Computed values

| crystal | space group | case | functional | remark | result |
|---|---|---|---|---|---|
| initially clean InP(110) after adsorption of 8.2 Br atoms per nm² | - | reaction 1/2 Br2(g) → Br(surface), 1.47 nm² cell | RPA@PBEsol//r²SCAN+rVV10 | r2SCAN+rVV10 missed its lab check on metals; a rebuilt layer, which a real surface needn't reach | mean ΔE_rxn from zero up to this coverage -1.37 eV |
| ordered Hf0.5Zr0.5O2 | Pc, monoclinic | silicon atom occupying a hafnium lattice site next to a scandium atom occupying a hafnium lattice site (Si_Hf–Sc_Hf), polar orthorhombic phase, Hf and Zr in alternate (001) planes, charge 0, spin 1/2, about C1 symmetry, nucleus: Hf with 7 O at 2.10 to 2.23 Å, 3.63 Å from the atom with the most spin | HSE06 | a lower, rearranged state exists | integrated spin magnetization in the atom's Voronoi volume -0.001 electrons; d-orbital spin population in the atom's PAW sphere -0.001 electrons |
| fluorinated anatase TiO2(101) slab with F densities of 5.2 nm⁻² (terminal) and 5.2 nm⁻² (bridging) | - | O atom (bonded to C, and to Ti of the surface) of intact adsorbed acetylacetone (enol), coverage 0.86 per nm² | HSE06 ΔSCF on r²SCAN+rVV10 geometries | not checked against measurements; a bond of the surface opens | O 1s core-electron binding energy (CEBE) shift referenced to O attached to C in an isolated Hacac molecule 1.49 eV |
| disilicon dinitride oxide | Cmc2_1, orthorhombic | sinoite structure, axes c < b < a, in shear on (001) along [010], other stresses relaxed | RPBE | not checked against measurements | γ_eng at τ_peak 21.9 % |
| Al3Ni2 | P-3m1, trigonal | vacancy-assisted titanium migration, on Al's site, paired with a vacancy of Al, rich limits set by the pure elements or spontaneous vacancies, ignoring other compounds | PBEsol on r²SCAN geometries | the same calculation in r2SCAN missed its lab check; an upper bound; diffusion in real samples may be far faster | E_a for diffusion, equilibrium c_v, Ni-rich 2.65 eV; E_a for diffusion, equilibrium c_v, Al-rich 3.69 eV |
| the reaction SiH3SiHSiH3* → SiH3SiH* + SiH3* on Ni/Si-terminated NiSi(010) (axes b < a < c) | - | - | r²SCAN+rVV10//rev-vdW-DF2 | the same calculation in rev-vdW-DF2 missed its lab check; the surface itself rearranges; an adsorbate has partly split | reaction barrier measured from the adsorbed reactant 0.35 eV |
| zinc oxide | - | chromium atom occupying a zinc lattice site (Cr_Zn), net spin 2 μB at charge +2 and 3 μB at charge +1 | HSE06 | from an extrapolated curve; such values missed their lab check | lattice relaxation energy in charge state +1, starting from the relaxed structure of charge state +2 1.30 eV; Huang–Rhys S of the final charge state +1 after a vertical transition at the geometry of charge state +2 29 |
| densified non-crystalline SiO2 | - | reaction Si-O + NH3 → Si-NH2 + H-O of one molecule with one Si-O bond, at one 1.64 Å bond picked for a low transition state, with the attacked Si bonded to 4 O, and the leaving O to 2 Si at an angle of 122° to the bond | r²SCAN on r²SCAN+rVV10 geometries | barely checked against measurements; the glass is a bond-switching model; probably about 0.2 eV too low, to judge by coupled cluster on molecules | energy of the activated complex relative to the free gas and the bare glass 0.79 eV; barrier to reaction from the molecule's energetically most favourable state beside the bond 0.92 eV |
| amorphous In-Zn mixed oxide with a molar In-to-Zn ratio of 1:1 | - | O atom (bonded to 3 In and 1 Zn at 2.05 to 2.22 Å), defect-free, quenched sample 6 | HSE06 on r²SCAN geometries | such values missed their lab check; a learned potential made the glass; the sign means little, as η is near 1 | oxygen-17 quadrupolar coupling C_Q -3.25 MHz |
| amorphous Si52N56H16 (a model of Si-rich SiN:H at 13 at.% H concentration) | - | reaction Si-Si + NH3 → Si-NH2 + H-Si of one molecule with one Si-Si bond, at one 2.37 Å bond picked as typical, with the attacked Si bonded to 2 N and 2 Si, and the leaving Si to 1 H, 2 N and 1 Si at angles of 100°, 114° and 119° to the bond | r²SCAN+rVV10 | this method missed its lab check on reaction energies; the glass is a bond-switching model; other bonds change too | overall reaction energy from the free gas molecule and guest-free glass to the product (negative if downhill) 0.66 eV |
| a free-standing (011) film of 5 cation layers cut from polar orthorhombic (Pmn21) HfO2 | - | indexed on a 3.4 × 5.1 × 3.8 Å cell, with 1 HF taken up on each face per 43 Å² cell, faces named by its polarization as cut | r²SCAN+rVV10 | not checked against measurements; the film left that phase as it relaxed, and what it became depends on the search | cation layer 1 effective coordination number (layers numbered from the +P face) 6.2; cation layer 2 effective coordination number (layers numbered from the +P face) 6.7; cation layer 3 effective coordination number (layers numbered from the +P face) 6.6; cation layer 4 effective coordination number (layers numbered from the +P face) 6.6; cation layer 5 effective coordination number (layers numbered from the +P face) 6.2 |
| amorphous In-Ga-Zn oxide (In:Ga:Zn = 2:3:1) | - | O atom (bonded to 3 In and 1 Zn; to 3 In without the defect; 3.51 Å from the defect) at an O vacancy holding one H (charge +1; as H on metal; the missing O was bonded to 2 In and 2 Ga; nearest metals In at 2.1 Å, Ga at 2.2 Å, Ga at 2.4 Å, In at 2.5 Å and Zn at 2.9 Å) | r2SCAN | not checked against measurements; a learned potential made the glass; without the cell's charged background, about 0.2 eV higher per unit of positive charge; with the core hole its sign may differ | O 1s binding energy shift without final-state effects, relative to the O average in the defect-free film -0.43 eV; initial-state O 1s core-level binding energy shift relative to the same atom in the defect-free structure 0.11 eV |
| rutile tin dioxide | P4_2/mnm, tetragonal | zinc atom occupying a tin lattice site next to a zinc atom occupying a tin lattice site (Zn_Sn–Zn_Sn), charge -3, spin 1/2, about Cs symmetry, nucleus: Sn with 6 O at 2.00 to 2.10 Å, 2.1 Å from the atom with the most spin | HSE06 | the isotropic part lacks core polarization | a_iso(¹¹⁹Sn) 226 MHz; ¹¹⁹Sn dipolar hyperfine coupling T (A∥ = a_iso + 2T) 8.79 MHz |
| hydroxylated MgO(111) surface (13.1 bridging OH per nm²) after substitution of 13.1 OH per nm² with Br | - | 0.92 nm² cell | r²SCAN+rVV10 | a rebuilt layer, which a real surface needn't reach; from a provisional projection | ⟨ICOHP⟩ of intact Mg–O back bonds, before modification, surface Mg sites taking up 3 added Br -1.35 eV; mean ICOHP of the intact Mg–O back bonds after modification, for surface Mg bonded to 3 added Br -1.47 eV |
| bare a-Al2O3 | - | etch step CH3F(g) → CH3 (on 1 O) + F (on 1 Al), with the surface's O-Al and O-Al formed, and O-Al parted (CH3F breaking its C-F bond), 1.11 nm² cell | rev-vdW-DF2//r²SCAN+rVV10 | not checked against measurements; one patch of a glass that a learned potential made | pre-reaction adsorption energy (negative = favorable) -0.82 eV; relative energy of the product (separated reactants = 0) -2.03 eV |
| 4H-SiC | P63mc | Al on Si's site next to Ti on Si's site, 4H polytype, charge -1, on the Si site with 4 C at 1.89 to 1.90 Å and the Si site with 4 C at 1.88 to 1.89 Å | r2SCAN | such values missed their lab check | initial-state E_B(defective) − E_B(pristine) for Si 2p, averaged over 2 atoms 3.4 Å from the defect center -0.47 eV; silicon 2p initial-state chemical shift in binding energy, referenced to the perfect lattice and averaged over the 2 atoms in the lower-valued of 2 distinct sets lying 4.1 Å from the centre of the defect -0.46 eV; initial-state Si 2p core-level binding energy shift relative to the pristine crystal, averaged over 2 atoms at 4.1 Å from the defect center (higher value of 2 inequivalent site types at that distance) -0.27 eV; initial-state ΔBE(Si 2p) vs. defect-free crystal (single atom at r = 4.6 Å from defect center) -0.26 eV |
| a-In–Ga–Zn–O with cation ratio In:Ga:Zn = 1:4:1 | - | O atom (neighbours Ga at 1.81 Å (which has 4 O), Ga at 1.92 Å (5 O), In at 2.15 Å (6 O)), defect-free, quenched sample 6, 1 eV broadening, energy scale calibrated to ZnO's measured peak | LAK with a full core hole on r²SCAN geometries | not checked against measurements; a learned potential made the glass | σ_peak (O K-edge absorption, 1st of 3 peaks) 1.21 Mb; cross section at the 2nd of 3 maxima in the O K-edge NEXAFS 0.59 Mb; maximum cross-section of the 3rd of 3 peaks in the O K-edge absorption spectrum 0.53 Mb |
| GaN(10-10) passivated with one NH2 group on every outermost Ga and one H atom on every outermost N | - | band of the wag of NH2 bonded to Ga and Hf (one mode per cell) at the reacting site after the step N-H* + HfCl4 → N-HfCl3* + HCl, 1.0 nm² cell | r²SCAN+rVV10 | not checked against measurements; the product may have lower forms | out-of-plane IR intensity per cell 24 km/mol |
| second transition state in the aqueous oxidation of the Si-Si bond of SiF3-Si(SiH3)(GeH3)2 (a cluster model of SiGe) by H2O2 | - | 3 further explicit waters, etchant at 1 mol/L, multistep oxidation; at this point: 2 Si-O bonds form, Si-Si breaks, O-O breaks and H transfer | B3LYP-D4/C-PCM | - | r(Si–Si_leaving) 2.453 Å; imaginary frequency magnitude 479 cm⁻¹; Si···O distance for the bond being formed 2.872 Å; angle of the bond being formed to the leaving-group bond 101 deg |
| antimony diffusion along the Σ5 (210)[001] symmetric tilt grain boundary in fcc iridium | - | - | PBEsol | the same calculation in r2SCAN missed its lab check | diffusion barrier of the Sb_IrV_Ir pair along [001] 2.41 eV; diffusion barrier of the Sb_IrV_Ir pair along [1-20] 2.90 eV; barrier to antimony migration by an interstitial or interstitialcy mechanism along [001] 1.48 eV; barrier to antimony migration by an interstitial or interstitialcy mechanism along [1-20] 2.21 eV |
| zinc-blende ZnSe | F-43m | interstitial H, charge +1 | HSE06 | its small supercell probably lowers the symmetry; rough, as an atom is too loosely held to be harmonic | smallest eigenvalue of the on-site force-constant matrix of H 0.5 eV/Å²; intermediate principal on-site spring constant k_mid of hydrogen 0.5 eV/Å²; H self-force constant along the stiffest principal axis 21.1 eV/Å² |
| an As vacancy near the interface of pseudomorphic In0.5Ga0.5As on InP(001) | - | 0.8 Å into the In0.5Ga0.5As from interface 1, at a site bonded to 1 Ga + 3 In | HSE06 | one site in one model; one charge is only metastable; not converged with the cell's size; this method missed its lab check | -1/-2 trap level above the In0.5Ga0.5As valence band edge 1.10 eV; conduction band minimum of In0.5Ga0.5As minus the (-1/-2) charge transition level -0.58 eV; -1/-2 trap level above the InP valence band edge 1.56 eV; conduction band minimum of InP minus the (-1/-2) charge transition level -0.24 eV; -2/-3 trap level above the In0.5Ga0.5As valence band edge 1.24 eV; conduction band minimum of In0.5Ga0.5As minus the (-2/-3) charge transition level -0.72 eV |
| β-Si3N4(0001) with 6.0 NH2 and 6.0 NH per nm² | - | etch step (*N)2(*NH)Si(NH2) + HI(g) → (*N)2(*NH)SiI + NH3(g) (HI replacing NH2), 1.50 nm² cell | transition-state theory on r²SCAN+rVV10 | this method missed its lab check on barriers; a higher saddle may lie on the way; the saddle covers only a later part of the step; the saddle may be that of another motion | log10 of the rate coefficient in s⁻¹ for crossing the activation barrier from the adsorbed state, 25 °C -19.0; log10 of the rate coefficient in s⁻¹ for crossing the activation barrier from the adsorbed state, 250 °C -4.9; log10 of the rate coefficient in s⁻¹ for crossing the activation barrier from the adsorbed state, 600 °C 2.7 |
| cubic yttrium oxide | Ia-3, cubic | nickel atom occupying an yttrium lattice site (Ni_Y), charge 0, spin 1/2, on the Y site with 6 O at a mean 2.28 Å, about Ci symmetry, nucleus: Y with 6 O at 2.24 to 2.34 Å, 3.4 Å from the atom with the most spin, mean of 2 alike | r²SCAN on HSE06 geometries | hardly checked against measurements for such a metal; the isotropic part lacks core polarization | isotropic hyperfine constant a of yttrium-89 -0.76 MHz; ⁸⁹Y dipolar hyperfine coupling constant T (A∥ = A_iso + 2T) 0.14 MHz |
| ruthenium acetylacetonate Ru(acac)3 on ruthenium (10-15) precovered with silicon at 5.9 atoms/nm² | - | 1.69 nm² cell, acac: acetylacetonate | rev-vdW-DF2 | this method missed its lab check on clean surfaces; the clean surface was searched harder than the layer; it binds differently on the clean surface | E_ads − E_ads(clean surface), positive if weaker 3.71 eV |
| amorphous In-Zn mixed oxide with a molar In-to-Zn ratio of 5:1 | - | O atom (bonded to 3 In; 3.13 Å from the defect) at an O vacancy holding one H (charge -1; as H on metal; the missing O was bonded to 3 In; nearest metals In at 1.9 Å, In at 2.0 Å, In at 3.4 Å, In at 3.5 Å and Zn at 3.5 Å) | r2SCAN | not checked against measurements; a learned potential made the glass; it may ionize in a larger cell; metals trap two of the electrons, and in HSE06 such forms are almost never as stable as charge +1; without the cell's charged background, about 0.2 eV higher per unit of positive charge; with the core hole its sign may differ | O 1s binding energy shift without final-state effects, relative to the O average in the defect-free film 0.00 eV; initial-state O 1s core-level binding energy shift relative to the same atom in the defect-free structure -0.13 eV |
| luzonite-type Ga0.75Al0.25As | - | beryllium atom occupying a gallium lattice site (Be_Ga), an ordered alloy | r²SCAN with HSE06 band edges + a hydrogenic model with r²SCAN's band mass | this method missed its lab check | acceptor ionization energy (0/−1) 0.04 eV; (0/−1) level's depth below the conduction band minimum 1.63 eV |
| bare bixbyite In2O3(111) | - | N atom (bonded to 2 C and Si, and to In of the surface) of intact adsorbed SiMe3(NMe2), coverage 0.56 per nm² | r²SCAN on r²SCAN+rVV10 geometries | - | initial-state Bader charge of N (no core hole) -1.44 e; final-state Bader charge of N, including the core-hole charge -1.30 e; ΔN_Bader of the adsorbate (core-hole state minus ground state, overestimates charge transfer) 0.19 |
| a-In–Ga–Zn–O with cation ratio In:Ga:Zn = 3:1:1 | - | O atom (bonded to 2 In and 2 Ga; 2.80 Å from the defect) at an O vacancy (charge +2; the missing O was bonded to 1 In and 2 Ga; nearest metals Ga at 2.1 Å, Ga at 2.2 Å, In at 2.8 Å, In at 3.4 Å and In at 3.5 Å) | r2SCAN | such values missed their lab check; a learned potential made the glass | oxygen-17 quadrupolar coupling C_Q 2.52 MHz; quadrupolar asymmetry 0.57 |
| amorphous In-Ga mixed oxide with a molar In-to-Ga ratio of 3:1 | - | In atom (neighbours O at 2.01, 2.18, 2.19, 2.31 and 2.34 Å; H at 1.86 Å; nearest metal In at 3.12 Å; 1.86 Å from the defect) at an O vacancy holding one H (charge +1; as H on metal; the missing O was bonded to 3 In and 1 Ga; nearest metals In at 2.0 Å, In at 2.1 Å, Ga at 2.1 Å, In at 2.7 Å and Ga at 3.7 Å) | LAK ΔSCF on r²SCAN geometries | not checked against measurements; a learned potential made the glass; without the cell's charged background, about 0.2 eV higher per unit of positive charge | XPS chemical shift ΔE_b of the In 3d level relative to its mean in the defect-free film -0.07 eV |
| zinc-blende Si0.5Ge0.5 | - | selenium atom occupying a silicon lattice site (Se_Si), an ordered alloy, charge +1, spin 1/2, about Td symmetry, nucleus: Si with 4 Ge at 2.38 to 2.40 Å, 2.38 Å from the atom with the most spin, mean of 12 alike | PBEsol on HSE06 geometries | the isotropic part lacks core polarization | ²⁹Si Fermi contact term 3.28 MHz; anisotropic ²⁹Si hyperfine constant b (A∥ = a + 2b) 0.07 MHz |
| h-boron nitride | - | vacant nitrogen site next to a beryllium atom occupying a boron lattice site (Va_N–Be_B), at the measured lattice, charge +2 | r2SCAN | such values missed their lab check | initial-state ΔBE(N 1s) vs. defect-free crystal (single atom at r = 1.8 Å from defect center) 1.73 eV; initial-state ΔBE(N 1s) vs. defect-free crystal (single atom at r = 2.2 Å from defect center) 0.29 eV; initial-state ΔBE(N 1s) vs. defect-free crystal (single atom at r = 2.3 Å from defect center) 2.13 eV; initial-state ΔBE(N 1s) vs. defect-free crystal (single atom at r = 2.7 Å from defect center) 3.55 eV; nitrogen 1s initial-state core-level shift (CLS) in binding energy with respect to the pristine crystal, for the one atom with the lower value among 2 inequivalent types 3.0 Å from the center of the defect 0.31 eV; N 1s BE shift vs. defect-free bulk in the initial-state approximation (single atom 3.0 Å from the defect centre, higher-valued of 2 environments at this distance) 3.09 eV |